When WPtS4 in P2/m is calculated with r2SCAN+rVV10, the electronic density of states near the Fermi level (within about 0.2 eV) is 0.436 states/eV per atom.
We ran r2SCAN on NbPSe in Immm, orthorhombic ([010] axis strained uniaxially by +3%) and found that its electronic density of states near the Fermi level (within about 0.2 eV) is 0.449 states/eV per atom.